First-principles data

amorphous Al2O3 with 7.2 OH per nm², reaction O-H* + MoF6 → O-MoF5* + HF at a full inhibitor layer of butylphosphonic acid (bound by BuPO3H2 + OH* → PC4H10O3* + H2O; 5.4 per nm²), less one molecule per cell,, 1.11 nm² cell by optB88-vdW//r2SCAN+rVV10 (remark: not checked against measurements; one patch of a glass that a learned potential made; the reference layer relaxed to a lower form; the slab has a lower form) → inhibitor-induced shift in transition-state energy (inhibited minus uninhibited surface, each at its best site) 0.78 eV